[r2SCAN+rVV10] a 6-atom Au cluster on a free monolayer of MoS2, with one top S in 16 missing, unreacted with the surface (remark: this method missed its lab check; only one of the forms has an atom in the vacancy; the flat form isn't level): energy of the heaped or upright form less the flat-lying form = -1.32 eV
[PBEsol] a 6-atom Al cluster on TiN(111), with a full layer of O in the places of the next N, unreacted with the surface (remark: the same calculation in r2SCAN+rVV10 missed its lab check; a larger cell may hold a lower, longer shape; an idealized termination; the flat form isn't level): energy of the heaped or upright form less the flat-lying form = 0.07 eV
[rev-vdW-DF2] a 3-atom W cluster on α-cristobalite SiO2(101) with 4.9 Si-CH3 per nm², unreacted with the surface (remark: the same calculation in r2SCAN+rVV10 missed its lab check; rests on an intact structure that is metastable against reacting with the surface; the flat form isn't level): energy of the heaped or upright form less the flat-lying form = -0.41 eV
[rev-vdW-DF2] a 2-atom Ag cluster on Si(100)-(2×1), with one H on each dimer atom, unreacted with the surface (remark: the same calculation in r2SCAN+rVV10 missed its lab check): energy of the heaped or upright form less the flat-lying form = 0.18 eV
[r2SCAN+rVV10] a 6-atom Fe cluster on Ru(0001), unreacted with the surface (remark: this method missed its lab check; its magnetic state differs between methods): energy of the heaped or upright form less the flat-lying form = 0.81 eV
[PBEsol] Rh6 cluster on Cu(111), unreacted with the surface (remark: the same calculation in r2SCAN+rVV10 missed its lab check; the program warned about an electronic state): energy of the heaped or upright form less the flat-lying form = 1.18 eV
[r2SCAN+rVV10] a 5-atom Zn cluster on monolayer WSe2, unreacted with the surface (remark: this method missed its lab check; a larger cell may hold a lower, longer shape): energy of the heaped or upright form less the flat-lying form = -0.01 eV
[r2SCAN+rVV10] Pt4 cluster adsorbed on the bare (100) surface of distorted cubic TaN, unreacted with the surface (remark: this method missed its lab check; rests on an intact structure that is metastable against reacting with the surface; the slab's magnetism may be an artefact; a soft, vacancy-free slab, unlike the real crystal): energy of the heaped or upright form less the flat-lying form = 1.50 eV